| crystal | case | functional | distance from the tungsten atom to its nearest zirconium neighbor [angstrom] |
|---|---|---|---|
| Si-terminated ZrSi₂(021) surface with one Si atom at 5.3 Å depth replaced by W | axis convention c < a < b, W does not stay on the substitutional site | rev-vdW-DF2 | 2.89 |